First-principles data

| crystal | symmetry | system | functional | result |
|---|---|---|---|---|
| VSnS2Se2 | - | 2D sheet | WC | net spin moment 0.11 μ_B/atom |
| MnZnO2 | Pm | cell parameters taken from CoZnO2 | DFT-PBEsol | net spin moment 0.00 μ_B/atom |
| MgInAlO4 | R3m | +2% [1-100] uniaxial strain | hybrid DFT (HSE06) | calculated VBM–CBM gap 4.25 eV |
| NiAs-type aluminum arsenide | P63/mmc | - | DFT-PBEsol | lowest zone-centre optic mode frequency (negative when imaginary) 156.8 cm-1 |